Simulation summary

MACE-MPA-0 (machine-learned potential) run on CuAgCo2 in I4/mmm, #139 (remark: without LO-TO splitting) finished: highest Γ-point phonon frequency = 225 cm⁻¹
PET-OMat-S (machine-learned potential) run on GeSi3C in R-3m, #166 (remark: without LO-TO splitting) finished: highest Γ-point phonon frequency = 858 cm⁻¹
PET-MAD-S 1.6 (machine-learned potential) run on SrScCuSSe2 in Cmcm (remark: without LO-TO splitting) finished: highest Γ-point phonon frequency = 281 cm⁻¹
DFT-PBEsol run on PtTi2ScN in I4/mcm, #140 (remark: without LO-TO splitting) finished: highest Γ-point phonon frequency = 563 cm⁻¹
DFT-PBEsol run on Zr8N2O3 in C2/m, #12 (remark: without LO-TO splitting) finished: highest Γ-point phonon frequency = 563 cm⁻¹
PET-OMat-S (machine-learned potential) run on AlV2N in R-3m, #166 (remark: without LO-TO splitting) finished: highest Γ-point phonon frequency = 596 cm⁻¹
DFT-PBEsol run on In2AgSc3 in P-3m1, #164 (remark: without LO-TO splitting) finished: highest Γ-point phonon frequency = 219 cm⁻¹
SevenNet-l3i5 (machine-learned potential) run on V2HfB6 in P6/mmm, #191 (remark: without LO-TO splitting) finished: highest Γ-point phonon frequency = 920 cm⁻¹
rVV10 run on PbGe2Br6 in C2/m, #12 (remark: without LO-TO splitting) finished: highest Γ-point phonon frequency = 167 cm⁻¹
Stillinger-Weber (force field) run on ZnHgCdS3 in P2_1, #4 (remark: without LO-TO splitting) finished: highest Γ-point phonon frequency = 441 cm⁻¹
EAM (force field) run on MoTa5 in P4/mmm, #123 (remark: without LO-TO splitting) finished: highest Γ-point phonon frequency = 180 cm⁻¹
DFT-PBEsol run on AlLuMgO4 in R3m, #160 (remark: without LO-TO splitting) finished: highest Γ-point phonon frequency = 741 cm⁻¹
PET-OMat-S (machine-learned potential) run on ordered AlP0.8Sb0.2 in Cm, #8 (remark: without LO-TO splitting) finished: highest Γ-point phonon frequency = 423 cm⁻¹
PET-MAD-S 1.6+D3(BJ) (machine-learned potential) run on ordered In0.625Ga0.375Te0.5Se0.5 in Cm, #8 (remark: without LO-TO splitting) finished: highest Γ-point phonon frequency = 257 cm⁻¹
DFT-PBEsol run on InHfSe2 in R3m, #160 (remark: without LO-TO splitting) finished: highest Γ-point phonon frequency = 225 cm⁻¹
DFT-PBEsol run on MoTi2Ge2 in P4/mbm, #127 (remark: without LO-TO splitting) finished: highest Γ-point phonon frequency = 341 cm⁻¹